DFT results

We ran r²SCAN+U on Sr$_{15}$BeCo$_8$Nb$_8$O$_{48}$(11-1) (P1, no. 1) (spin-unpolarized) (remark: may be polar) and found that its surface formation energy is 1.29 J/m².

When InO(100) (Pbca, no. 61) is calculated with r2SCAN, the surface formation energy is 0.96 J/m².

We ran r2SCAN on ThBi$_2$(101) (Pnma, no. 62) and found that its surface formation energy is 0.77 J/m².

When TiWB$_2$(113) (Amm2, no. 38) is calculated with r2SCAN, the surface formation energy is 3.69 J/m².

When the (133) surface of Y3Si5 (Fdd2) is calculated with r2SCAN, the surface formation energy is 1.05 J/m².

We ran r2SCAN on Hf$_3$Nb$_2$B$_6$(131) (Cmmm, no. 65) and found that its surface formation energy is 2.96 J/m².

We ran r2SCAN on Ba$_{15}$ZnO$_4$F$_{24}$(201) (Cm, no. 8) and found that its surface formation energy is 0.37 J/m².

When Zr$_2$Ag$_3$(111) (P4/nmm, no. 129) is calculated with r²SCAN+rVV10, the surface formation energy is 1.77 J/m².